With r2SCAN+rVV10, we obtain for a single W adatom on Ta(110) with Pd in a quarter of its top layer (remark: the added element's arrangement is assumed) a distance to the nearest Ta atom (at its lowest site) of 2.47 Å, a height above the clean surface's outermost atom (at its lowest site) of 1.38 Å, a Bader charge (at its lowest site) of -0.43 e and a magnitude of its Hirshfeld spin moment (at its lowest site) of 0.00 μB.